Computed values

Compound & Space group & Method & Cell volume per atom [Å³/atom] \\
\hline
tetragonal MgCsAs & P4/nmm & r²SCAN+rVV10 & 30.2 \\